compound, case, method, remark, result
adsorbed iron cluster of 5 atoms on clean RuO2(110), "lowest-energy geometry found, no chemical reaction with the support", PBEsol, the same calculation in r2SCAN+rVV10 missed its lab check; rests on an intact structure that is metastable against reacting with the surface; the slab's magnetism may be an artefact, "binding energy per atom relative to isolated adatoms (positive = bound) 0.51 eV; energy to remove one atom from the cluster as an isolated adatom 0.60 eV; ΔE per atom relative to bulk metal 0.85 eV; average binding energy per atom of the supported cluster, free-atom reference (positive = bound) 4.80 eV; E_3 + E_2 − E_N (adsorbed clusters, N the total number of atoms) 0.86 eV"
cluster of 3 Nb atoms on α-cristobalite SiO2(101) terminated by 2.4 OSi(CH3)3 and 2.4 OH groups per square nanometer, "lowest-energy geometry found, no chemical reaction with the support", PBEsol, "the same calculation in r2SCAN+rVV10 missed its lab check; an atom lies within the surface; may include a change of the surface itself; rests on an intact structure that is metastable against reacting with the surface; a cluster reacted with the surface in this method; the heaped form may be barely stable, or a saddle", binding energy per atom relative to isolated adatoms (positive = bound) 3.09 eV
adsorbed antimony cluster of 4 atoms on clean ZrN(100), "lowest-energy geometry found, no chemical reaction with the support", RPBE, the same calculation in r2SCAN+rVV10 missed its lab check, "binding energy per atom relative to isolated adatoms (positive = bound) 0.15 eV; average binding energy per atom of the supported cluster, free-atom reference (positive = bound) 2.73 eV; E_2 + E_2 − E_N (adsorbed clusters, N the total number of atoms) 0.97 eV"
adsorbed bismuth cluster of 4 atoms on clean GaN(10-10), "lowest-energy geometry found, no chemical reaction with the support", r2SCAN+rVV10, this method missed its lab check, "binding energy per atom relative to isolated adatoms (positive = bound) 0.85 eV; energy to remove one atom from the cluster as an isolated adatom 1.66 eV; average binding energy per atom of the supported cluster, free-atom reference (positive = bound) 2.95 eV; E_2 + E_2 − E_N (adsorbed clusters, N the total number of atoms) 0.79 eV"
a 2-atom Zn cluster on bare β-Si3N4(0001), "lowest form found, unreacted with the surface", HSE06+D3(BJ)//r2SCAN+rVV10, "the same calculation in r2SCAN+rVV10 missed its lab check; the intact adatom is only metastable; the surface is metastable, as it has a lower form; the flat form isn't level", binding energy per atom relative to isolated adatoms (positive = bound) 0.02 eV; energy to remove one atom from the cluster as an isolated adatom 0.03 eV
adsorbed niobium cluster of 2 atoms on clean GaAs(110), "lowest-energy geometry found, no chemical reaction with the support", PBEsol, the same calculation in r2SCAN+rVV10 missed its lab check; rests on an intact structure that is metastable against reacting with the surface, binding energy per atom relative to isolated adatoms (positive = bound) 0.64 eV; energy to remove one atom from the cluster as an isolated adatom 1.28 eV; ΔE per atom relative to bulk metal 1.89 eV
"a 2-atom Bi cluster on a free monolayer of MoS2, with one top S in 16 missing", "lowest form found, unreacted with the surface", r2SCAN+rVV10, this method missed its lab check; each separated part has a vacancy of its own; the flat form isn't level, binding energy per atom relative to isolated adatoms (positive = bound) -0.99 eV; energy to remove one atom from the cluster as an isolated adatom -1.98 eV
"3-atom Rh cluster on CH3-terminated Si(111), with one CH3 per top-layer Si atom", "lowest-energy geometry found, no chemical reaction with the support", PBEsol, "the same calculation in r2SCAN+rVV10 missed its lab check; may include a change of the surface itself; an atom lies within the surface; the lowest form lies wholly beneath the top layer; the flat form may be barely stable, or a saddle; the flat form isn't level", "binding energy per atom relative to isolated adatoms (positive = bound) 0.61 eV; ΔE per atom relative to bulk metal 0.13 eV; average binding energy per atom of the supported cluster, free-atom reference (positive = bound) 6.55 eV"
"a 2-atom Mn cluster on hydroxylated monoclinic HfO2(-111), with 2.3 terminal OH and 2.3 bridging OH per nm²", "lowest form found, unreacted with the surface", PBEsol, the same calculation in r2SCAN+rVV10 missed its lab check; may include a change of the surface itself; a cluster changed between flat and heaped in this method; its magnetic state differs between methods, "binding energy per atom relative to isolated adatoms (positive = bound) 0.56 eV; energy to remove one atom from the cluster as an isolated adatom 1.12 eV; average binding energy per atom of the supported cluster, free-atom reference (positive = bound) 1.92 eV"
Ti2 adsorbed on single-layer 1T-PtSe2, "energetically lowest form found, including reactive binding to the surface", r2SCAN+rVV10, "this method missed its lab check; an atom lies within the surface; it reacts with the surface, and a lower structure may well be missing", "binding energy per atom relative to isolated adatoms (positive = bound) 0.05 eV; ΔE per atom relative to bulk metal -0.79 eV; average binding energy per atom of the supported cluster, free-atom reference (positive = bound) 5.66 eV"
a 6-atom Nb cluster on graphene, "lowest form found, unreacted with the surface", PBEsol, the same calculation in r2SCAN+rVV10 missed its lab check, "binding energy per atom relative to isolated adatoms (positive = bound) 3.28 eV; energy to remove one atom from the cluster as an isolated adatom 4.43 eV; ΔE per atom relative to bulk metal 2.43 eV; E_4 + E_2 − E_N (adsorbed clusters, N the total number of atoms) 5.88 eV; E_3 + E_3 − E_N (adsorbed clusters, N the total number of atoms) 4.79 eV"
Ir_3 on bare Ge(100)-p(2×2) with tilted (buckled) dimers, "energetically lowest form found, including reactive binding to the surface", rev-vdW-DF2, "the same calculation in r2SCAN+rVV10 missed its lab check; may include a change of the surface itself; an atom lies within the surface; the lowest form lies wholly beneath the top layer; it reacts with the surface, and a lower structure may well be missing", binding energy per atom relative to isolated adatoms (positive = bound) 0.36 eV
adsorbed rhenium cluster of 4 atoms on clean AlN(10-10), "lowest-energy geometry found, no chemical reaction with the support", PBEsol, the same calculation in r2SCAN+rVV10 missed its lab check, "binding energy per atom relative to isolated adatoms (positive = bound) 2.43 eV; energy to remove one atom from the cluster as an isolated adatom 3.53 eV; ΔE per atom relative to bulk metal 2.96 eV; average binding energy per atom of the supported cluster, free-atom reference (positive = bound) 5.83 eV; E_2 + E_2 − E_N (adsorbed clusters, N the total number of atoms) 2.72 eV"
supported Pt cluster (3 atoms) on clean TiO2(110) in the rutile structure, "lowest-energy geometry found, no chemical reaction with the support", PBEsol, the same calculation in r2SCAN+rVV10 missed its lab check; depends on the slab's thickness, binding energy per atom relative to isolated adatoms (positive = bound) 1.45 eV; energy to remove one atom from the cluster as an isolated adatom 2.65 eV; ΔE per atom relative to bulk metal 2.26 eV
adsorbed palladium cluster of 3 atoms on clean TiC(100), "lowest-energy geometry found, no chemical reaction with the support", r2SCAN+rVV10, this method missed its lab check, "binding energy per atom relative to isolated adatoms (positive = bound) 0.31 eV; energy to remove one atom from the cluster as an isolated adatom 0.49 eV; average binding energy per atom of the supported cluster, free-atom reference (positive = bound) 3.83 eV"
Al(111)-supported Rh3 cluster, "energetically lowest form found, including reactive binding to the surface", RPBE, "the same calculation in r2SCAN+rVV10 missed its lab check; it reacts with the surface, and a lower structure may well be missing", binding energy per atom relative to isolated adatoms (positive = bound) 0.39 eV
a 5-atom Sb cluster on Ir(111), "lowest form found, unreacted with the surface", PBEsol, the same calculation in r2SCAN+rVV10 missed its lab check, "binding energy per atom relative to isolated adatoms (positive = bound) -0.15 eV; energy to remove one atom from the cluster as an isolated adatom -0.26 eV; average binding energy per atom of the supported cluster, free-atom reference (positive = bound) 4.82 eV; E_3 + E_2 − E_N (adsorbed clusters, N the total number of atoms) -0.45 eV"
adsorbed magnesium cluster of 4 atoms on clean NiAl(110), "lowest-energy geometry found, no chemical reaction with the support", RPBE, the same calculation in r2SCAN+rVV10 missed its lab check, "binding energy per atom relative to isolated adatoms (positive = bound) 0.08 eV; energy to remove one atom from the cluster as an isolated adatom 0.18 eV; ΔE per atom relative to bulk metal -0.10 eV; average binding energy per atom of the supported cluster, free-atom reference (positive = bound) 1.44 eV; E_2 + E_2 − E_N (adsorbed clusters, N the total number of atoms) 0.29 eV"
clean m-WO3(001) surface with an adsorbed Cu_3 cluster, "lowest-energy geometry found, no chemical reaction with the support", r2SCAN+rVV10, this method missed its lab check, "binding energy per atom relative to isolated adatoms (positive = bound) -0.36 eV; energy to remove one atom from the cluster as an isolated adatom -0.31 eV; ΔE per atom relative to bulk metal 1.00 eV; average binding energy per atom of the supported cluster, free-atom reference (positive = bound) 3.14 eV"
cluster of 6 Nb atoms on a MoSe2 monolayer, "lowest-energy geometry found, no chemical reaction with the support", PBEsol, the same calculation in r2SCAN+rVV10 missed its lab check, "binding energy per atom relative to isolated adatoms (positive = bound) 2.69 eV; ΔE per atom relative to bulk metal 2.32 eV; E_3 + E_3 − E_N (adsorbed clusters, N the total number of atoms) 4.16 eV"
"a 2-atom Co cluster on bare cubic TaN(100), distorted", "lowest form found, unreacted with the surface", RPBE, "the same calculation in r2SCAN+rVV10 missed its lab check; the intact adatom is only metastable; a soft, vacancy-free slab, unlike the real crystal", binding energy per atom relative to isolated adatoms (positive = bound) 0.32 eV; energy to remove one atom from the cluster as an isolated adatom 0.63 eV
a 2-atom In cluster on monolayer MoTe2, "lowest form found, unreacted with the surface", PBEsol, the same calculation in r2SCAN+rVV10 missed its lab check, "binding energy per atom relative to isolated adatoms (positive = bound) 0.19 eV; energy to remove one atom from the cluster as an isolated adatom 0.37 eV; average binding energy per atom of the supported cluster, free-atom reference (positive = bound) 1.48 eV"
"a 6-atom Mn cluster on Ru(0001), with a full layer of H in fcc hollows", "lowest form found, unreacted with the surface", RPBE, "the same calculation in r2SCAN+rVV10 missed its lab check; a larger cell may hold a lower, longer shape; rests on an intact structure that is metastable against reacting with the surface", "binding energy per atom relative to isolated adatoms (positive = bound) 0.43 eV; average binding energy per atom of the supported cluster, free-atom reference (positive = bound) 2.46 eV; E_4 + E_2 − E_N (adsorbed clusters, N the total number of atoms) 0.74 eV; E_3 + E_3 − E_N (adsorbed clusters, N the total number of atoms) 0.56 eV"
Co_3 cluster on H-terminated Si0.5Ge0.5(100)-(2×1) (one H per dimer atom), "energetically lowest form found, including reactive binding to the surface", PBEsol, "the same calculation in r2SCAN+rVV10 missed its lab check; an atom lies within the surface; it reacts with the surface, and a lower structure may well be missing", binding energy per atom relative to isolated adatoms (positive = bound) 0.63 eV; ΔE per atom relative to bulk metal 0.78 eV